Computed values

Compound	System	Functional	Remark	Result
reaction of adsorbed cyclo[C(CH3)(O)CHCCHCH] with adsorbed O to adsorbed cyclo[C(CH3)(O)CHCCCH] and OH on Rh(100)	-	rev-vdW-DF2	-	dTS(C-H), breaking bond 1.38 Å; d(H–O) at the transition state for the incipient bond 1.38 Å; imaginary frequency of the transition state (magnitude, rigid slab) 1579 cm^-1; q_ads(TS), net Bader charge -1.43 e; ZPE difference between transition state and initial state -0.11 eV
the reaction MoH2Cp2* → MoH2(cyclo[CCHCHCHCH])(Cp)* + H* on Si-terminated tetragonal MoSi2(112) precovered with 4.8 CH3 per nm²	1.65 nm² cell	rev-vdW-DF2	-	dTS(C-H), breaking bond 1.26 Å; imaginary frequency of the transition state (magnitude, rigid slab) 96 cm^-1; q_ads(TS), net Bader charge -0.03 e; ZPE difference between transition state and initial state -0.12 eV
the reaction CH3* → CH2* + H* on Si-terminated CoSi2(111) precovered with 5.4 CH3 per nm²	1.12 nm² cell	rev-vdW-DF2	the surface itself rearranges; counts from the reactant's rearranged layer	dTS(C-H), breaking bond 1.74 Å; imaginary frequency of the transition state (magnitude, rigid slab) 680 cm^-1; q_ads(TS), net Bader charge -0.90 e; ZPE difference between transition state and initial state -0.14 eV
elementary step HCHO* → HCO* + H* on Ru(0001) precovered with 1.9 cyclopentadienyl groups per nm²	1.59 nm² cell	rev-vdW-DF2	a reactant or product has no intact minimum	dTS(C-H), breaking bond 1.57 Å; imaginary frequency of the transition state (magnitude, rigid slab) 690 cm^-1; q_ads(TS), net Bader charge -0.70 e; ZPE difference between transition state and initial state -0.07 eV
reaction CH* → C* + H* on Ni-terminated δ-Ni2Si(100) (axes b < a < c) precovered with 13.4 Si per nm²	1.05 nm² cell	rev-vdW-DF2	-	dTS(C-H), breaking bond 1.62 Å; imaginary frequency of the transition state (magnitude, rigid slab) 1271 cm^-1; q_ads(TS), net Bader charge -2.34 e; ZPE difference between transition state and initial state -0.14 eV
the reaction CH3CH2OH* → CH2CH2OH* + H* on Ir(111) precovered with 3.1 acac per nm²	1.61 nm² cell, acac: acetylacetonate	rev-vdW-DF2	the layer has a lower arrangement that the search missed; the layer rearranges into a higher form than its reference, and a lower one may exist; the search may have missed a lower arrangement of the layer	dTS(C-H), breaking bond 1.41 Å; imaginary frequency of the transition state (magnitude, rigid slab) 830 cm^-1; q_ads(TS), net Bader charge 0.10 e; ZPE difference between transition state and initial state -0.14 eV
surface reaction CHCHCHCHCHCH(ads) + O(ads) → CHCHCHCHCCH(ads) + OH(ads) on W(110)	-	rev-vdW-DF2	-	dTS(C-H), breaking bond 1.49 Å; d(H–O) at the transition state for the incipient bond 1.24 Å; imaginary frequency of the transition state (magnitude, rigid slab) 1408 cm^-1; q_ads(TS), net Bader charge -3.42 e; ZPE difference between transition state and initial state -0.16 eV
reaction Ru(C6H6)(chd)* → Ru(cyclo[CH2CHCHCHCHCH])(C6H6)* + H* on Al/Ru-terminated RuAl(110)	chd: 1,3-cyclohexadiene	rev-vdW-DF2	the barrier may be too low, as DFT didn't follow the whole path	dTS(C-H), breaking bond 1.65 Å; imaginary frequency of the transition state (magnitude, rigid slab) 701 cm^-1; q_ads(TS), net Bader charge 0.04 e; ZPE difference between transition state and initial state -0.16 eV